First-principles data

| Compound | Case | Method | Mean Mo-C bond length between added atoms and substrate [Å] |
|---|---|---|---|
| Mo/Si-terminated Cr3Si-type Mo3Si(100) with one C atom adsorbed in each surface cell | periodic surface cell of 95 Å² | DFT-r2SCAN | 2.00 |